Computed values

Crystal, System, Theory, Remark, Result
an adlayer of HCOO on Ru(10-15), 1.35 nm² cell, rev-vdW-DF2, lies above a mixture of thinner and denser layers in rev-vdW-DF2, "mean formation energy per adsorbate at 8.1 per nm², referenced to H2O(g), CH4(g) and H2(g) 0.84 eV"
an adlayer of Al(CH3) on Rh(211), 1.07 nm² cell, optB88-vdW//rev-vdW-DF2, "not checked against measurements; at best metastable in rev-vdW-DF2; a forced packing, past saturation", "ΔEf per adsorbate at 12.2 nm^-2 vs. Al(s), CH4(g), H2(g), mean -0.96 eV"
an adlayer of (CH3)3CN on Si-terminated hexagonal MoSi2(10-11), 1.07 nm² cell, RPBE//rev-vdW-DF2, "not checked against measurements; the surface itself rearranges; a forced packing, past saturation; may be far too high, as forms that rebuild the surface were set aside", "mean formation energy per adsorbate at 5.6 per nm², referenced to CH4(g), NH3(g) and H2(g) 6.41 eV"
atomic Ni adsorbed on Ni/Si-terminated NiSi(111), 1.16 nm² cell, r2SCAN+rVV10//rev-vdW-DF2, "not checked against measurements; the surface itself rearranges; lies above a mixture of thinner and denser layers in rev-vdW-DF2; may be far too high, as forms that rebuild the surface were set aside", mean formation energy per adsorbate under Ni-rich conditions (μ_Ni of the bulk solid) at 13.0 nm⁻² -0.02 eV
atomic carbon adsorbed as a layer on Co/Si-terminated CoSi2(110), 1.21 nm² cell, rev-vdW-DF2, "not checked against measurements; the surface itself rearranges; may be far too high, as forms that rebuild the surface were set aside", "E_f per adsorbate at 7.4 nm⁻² (average, referenced to CH4(g) and H2(g)) 2.48 eV; E_f per adsorbate at 8.2 nm⁻² (average, referenced to CH4(g) and H2(g)) 2.51 eV"
layer of Br adatoms on C54-TiSi2(131) with Si/Ti termination (lattice constants a < b < c), 1.11 nm² cell, r2SCAN+rVV10//rev-vdW-DF2, not checked against measurements; the surface itself rearranges, "mean formation energy per adsorbate at 10.9 per nm², against Br2(g) -1.47 eV"
Al/Ni-terminated NiAl(110) bearing a Cp adlayer, 1.64 nm² cell, rev-vdW-DF2, not checked against measurements; at best metastable in rev-vdW-DF2, "E_f per adsorbate at 4.9 nm⁻² (average, referenced to CH4(g) and H2(g)) 6.13 eV"
an adlayer of HCOO on Mo(111), 1.2 nm² cell, RPBE//rev-vdW-DF2, "the surface itself rearranges; a forced packing, past saturation", "mean formation energy per adsorbate at 12.5 per nm², referenced to H2O(g), CH4(g) and H2(g) 2.43 eV"
SiCl adlayer on the Ru/Si-terminated RuSi(110) surface (CsCl structure), 0.97 nm² cell, rev-vdW-DF2, not checked against measurements, "mean formation energy per adsorbate at 9.3 per nm², referenced to SiH4(g), HCl(g) and H2(g) -1.24 eV; mean formation energy per adsorbate at 10.3 per nm², referenced to SiH4(g), HCl(g) and H2(g) -1.07 eV"
an adlayer of atomic P on Al-terminated RuAl(100), 1.07 nm² cell, rev-vdW-DF2, not checked against measurements; at best metastable in rev-vdW-DF2, "E_f per adsorbate at 14.9 nm⁻² (average, referenced to PH3(g) and H2(g)) -0.42 eV"
layer of surface-bound CN on (021)-oriented ZrSi2 with silicon termination (unit cell with c < a < b), 0.92 nm² cell, optB88-vdW//rev-vdW-DF2, not checked against measurements; the surface itself rearranges; lies above a mixture of thinner and denser layers in rev-vdW-DF2, "mean formation energy per adsorbate at 7.6 per nm², referenced to CH4(g), NH3(g) and H2(g) 2.23 eV; mean formation energy per adsorbate at 9.8 per nm², referenced to CH4(g), NH3(g) and H2(g) 2.30 eV"